First-principles data

With r2SCAN, we obtain for Sc₄Rh₂PtZn in R3̄m a wavelength (dip in reflectance) of 460 nm and a reflectance (dip in reflectance) of 29 %.
With r2SCAN, we obtain for the 121Sb Mössbauer parameters of Zr₃Pd₄Bi₂Sb₂ in I4̄2m an isomer shift against InSb (Sb) of 1.74 mm/s, a quadrupole coupling (Sb) of 3.42 mm/s, a field gradient Vzz (Sb) of -7.81 ×10²¹ V/m² and a field gradient's asymmetry (Sb) of 0.11.
Calculations on Sr2PtGa10 in I4/mmm with r2SCAN yield a mean interband ε2 from 800 to 2500 nm of 36.
With r²SCAN+rVV10, we obtain for BaTe2 in Pnma an elastic constant (C11) of 60.6 GPa, an elastic constant (C12) of 31.3 GPa, an elastic constant (C13) of 20.7 GPa, an elastic constant (C22) of 65.8 GPa, an elastic constant (C23) of 19.8 GPa and an elastic constant (C33) of 64.6 GPa.
Calculations on C₁₃H₁₆N₂O₄ in P1̄ with r²SCAN+rVV10 yield a mean Bader basin volume (C) of 9.2 Å³, a mean Bader basin volume (H) of 5.2 Å³, a mean Bader basin volume (O) of 17.6 Å³ and a mean Bader basin volume (N) of 14.5 Å³.
Calculations on C14H15N3 in P-1 with r²SCAN+rVV10 yield a nearest neighbours (C–H) of 1.08 Å, a nearest neighbours (C–N) of 1.16 Å and a nearest neighbours (C–C) of 1.37 Å.
Calculations on Ca₂Bi₂O₅ in P2₁/c with r2SCAN yield a field gradient Vzz (Ca) of 3.64 ×10²¹ V/m², a field gradient's asymmetry (Ca) of 0.66, a quadrupole coupling size (Ca) of 3.59 MHz, a highest NQR line (Ca) of 0.734 MHz, a field gradient Vzz (Bi) of -60.4 ×10²¹ V/m² and a field gradient's asymmetry (Bi) of 0.57.
With r2SCAN, we obtain for ScFe₅Ga₇ in Imm2 a plasma frequency of 3.25 eV, a rms Fermi velocity of 3.73 ×10⁵ m/s, a resistivity times mean free path of 20.2 ×10⁻¹⁶ Ω m², a lowest plasma frequency of 2.87 eV, a highest plasma frequency of 3.81 eV and a resistivity times mean free path along best axis of 15.3 ×10⁻¹⁶ Ω m².
Calculations on ZrTa₂Si in Cmcm with r2SCAN yield a shear modulus of 90.5 GPa, a Young's modulus of 232 GPa, a Poisson ratio of 0.28, a density of 11 g/cm³, a hydrostatic bulk modulus of 177 GPa and a universal anisotropy index of 0.19.
With r2SCAN, we obtain for CaAl2Si2O8 in P-3c1 an electron density of states mass of 0.47 m_e, an effective density of conduction states at 300 K of 8.2e+18 per cm³, a distance to the next conduction band of 0.57 eV, a hole mass of 3.0 m_e, a hole density of states mass of 5.1 m_e and an effective density of valence states at 300 K of 2.9e+20 per cm³.
With r²SCAN+U shifted to the HSE06 gap, we obtain for LiSr₄Mo₃O₁₂ in Im3̄m a direct absorption at 589 nm of 0.00 per μm and an efficiency of an ideal solar cell 0.5 μm thick by direct absorption of 8.6 %.
Calculations on La2Al3Sn in Pmm2 with r2SCAN yield an electrons per atom (filled shells, La 5d) of 2.2, a band centre from the Fermi level (filled shells, La 5d) of -1.65 eV, an electrons per atom (filled shells, La 4f) of 0.1, a band centre from the Fermi level (filled shells, La 4f) of -1.57 eV, an electrons per atom (filled shells, Al 3p) of 2.2 and a band centre from the Fermi level (filled shells, Al 3p) of -2.30 eV.
With r2SCAN, we obtain for La₃Mg₂TaO₉ in P2₁/c an electron mass (along b) of 2.3 m_e and an electron mass (along a) of 18 m_e.
Calculations on Sr₂Pd₂Sb₃ in Cmcm with r²SCAN+rVV10 yield a states at the Fermi level per eV per atom of its element (Sr 4d) of 0.24, a states at the Fermi level per eV per atom of its element (Pd 4d) of 0.23, a states at the Fermi level per eV per atom of its element (Sb 5s) of 0.027 and a states at the Fermi level per eV per atom of its element (Sb 5p) of 0.33.
Calculations on Rb2Li14Hf3O14 in Immm with r2SCAN yield an electrons per atom (filled shells, Rb 4p) of 5.9, a band centre from the valence band top (filled shells, Rb 4p) of -9.89 eV, an electrons per atom (filled shells, Hf 5d) of 1.8, a band centre from the valence band top (filled shells, Hf 5d) of -2.57 eV, an electrons per atom (filled shells, O 2p) of 5.3 and a band centre from the valence band top (filled shells, O 2p) of -1.50 eV.
Calculations on Ni₅Al₂ in Cccm with r2SCAN yield a field gradient Vzz (Al) of -1.95 ×10²¹ V/m², a field gradient's asymmetry (Al) of 0.87, a quadrupole coupling size (Al) of 6.91 MHz and a highest NQR line (Al) of 1.87 MHz.
Calculations on FeB₂ in Pmmn with r2SCAN yield a wavelength (dip in reflectance) of 510 nm and a reflectance (dip in reflectance) of 39 %.
Calculations on Fe₂CoGaN in P4/mmm with r2SCAN yield a volume of 10.8 Å³ per atom.
With r2SCAN, we obtain for the 99Ru Mössbauer parameters of ScFeRuP₂ in I4̄m2 an isomer shift against Ru metal (Ru) of -0.27 mm/s, a quadrupole coupling (Ru) of 0.13 mm/s, a field gradient Vzz (Ru) of 1.68 ×10²¹ V/m² and a field gradient's asymmetry (Ru) of 0.00.
With r2SCAN, we obtain for MnRh₄ in I4/m a shear modulus of 124 GPa, a Young's modulus of 315 GPa, a Poisson ratio of 0.27, a density of 11.3 g/cm³, a hydrostatic bulk modulus of 229 GPa and a universal anisotropy index of 0.49.
With r2SCAN, we obtain for LuPdGe in Imm2 an electrons per atom (filled shells, Ge 4s) of 1.3, a band centre from the Fermi level (filled shells, Ge 4s) of -9.13 eV, an electrons per atom (filled shells, Ge 4p) of 3.1 and a band centre from the Fermi level (filled shells, Ge 4p) of -3.17 eV.
With r²SCAN+U, we obtain for La₃VO₅(OH)₃ in P2₁/m a shear modulus of 41.5 GPa, a Young's modulus of 109 GPa, a Poisson ratio of 0.31, a density of 5.27 g/cm³, a hydrostatic bulk modulus of 94.3 GPa and a universal anisotropy index of 0.43.
Calculations on Y₂CdCl₈ in C2/m with r²SCAN+rVV10 yield a volume of 24.7 Å³ per atom.
With r²SCAN+U, we obtain for YVW₂O₈ in P2/c a magnetisation of 0.33 T.
With r²SCAN+rVV10, we obtain for Cs₂PuCl₆ in Fm3̄m a nearest neighbours (Pu–Cl) of 2.59 Å and a nearest neighbours (Cs–Cl) of 3.70 Å.
Calculations on ScHf5N4 in C2/m with r2SCAN yield a volume of 13.9 Å³ per atom.
In the lab, Ti2O3F (rutile, P42/mnm) shows a density of 4.26 g/cm³ (X-ray density, X-ray cell). With r²SCAN+U, we obtain for Ti₂O₃F in Pmn2₁ a density of 4.11 g/cm³.
With r2SCAN, we obtain for Zr₄O in Cmce a mean interband ε2 from 800 to 2500 nm of 35.
With r2SCAN, we obtain for KPtTeO₆ in P312 a nearest neighbours (Te–O) of 1.95 Å, a nearest neighbours (Pt–O) of 1.98 Å and a nearest neighbours (K–O) of 2.74 Å.
With r²SCAN+U+rVV10 shifted to the HSE06 gap, we obtain for WMo2O8 in C2/m a theoretical onset above band gap of 0.13 eV, an onset of direct absorption at 10 per μm of 0.83 eV, a direct absorption at 589 nm of 14 per μm and an efficiency of an ideal solar cell 0.5 μm thick by direct absorption of 12.5 %.
With r2SCAN, we obtain for Ba₈Pd₂PtIn in P2/m a quadrupole coupling size (In) of 160 MHz and a highest NQR line (In) of 25.0 MHz.
With r2SCAN, we obtain for Sr₆MgPd in Amm2 an elastic constant (C44) of 1.8 GPa, an elastic constant (C55) of 5.1 GPa and an elastic constant (C66) of 11.2 GPa.